Calculated properties

Within BEEF-vdW, PbCuAsS4 (C2) is found to have a calculated VBM–CBM gap of 0.0 eV.
RuAgCo2Al4 (I4/mmm) was studied in HSE12s, where its calculated VBM–CBM gap equals 0.0 eV.
Within HSEsol, D019 WCo3 (P63/mmc) (-2.4% biaxial strain in the (0001) plane) is found to have a calculated VBM–CBM gap of 0.0 eV.
Cu8Al (C2/m) was studied in WC, where its calculated VBM–CBM gap equals 0.0 eV.
TiSTe (I212121) was studied in r²SCANh, where its calculated VBM–CBM gap equals 1.1 eV.
Hf3Ni4 (I4/mmm) (keeping the Ti3Ni4 lattice) was studied in BEEF-vdW, where its calculated VBM–CBM gap equals 0.0 eV.
Pt2Ni3Pb4 (P3m1) (at 6 GPa) was studied in r²SCAN+SOC, where its calculated VBM–CBM gap equals 0.0 eV.
half-Heusler TiPtGe (F-43m) (under uniaxial strain of +1.5% in the [110] direction) was studied in DD-RSH-CAM, where its calculated VBM–CBM gap equals 1.3 eV.